| crystal | space group | case | functional | result |
|---|---|---|---|---|
| MgBe₂P₂ | P3̄m1 | neutral missing Be atom (v(Be)), relative to the pure elements, supercell of 45 atoms | PET-OMat-S+D3(BJ) (machine-learned potential) | ΔEf 1.96 eV |
| PtInF₆ | C2/m | sheet, 1L | r2SCAN+D3(BJ) | cleavage energy Ecl 0.26 J/m2 |
| Ag₂CrGaF₈ | Cmmm | - | LDA | magnetization M 0.25 Bohr magnetons per atom |
| Pd₅SnGe | P4/mmm | neutral missing Pd atom (v(Pd)) (12-fold site), relative to the pure elements, supercell of 28 atoms | r2SCAN+D3(BJ)-ATM | ΔEf 1.28 eV |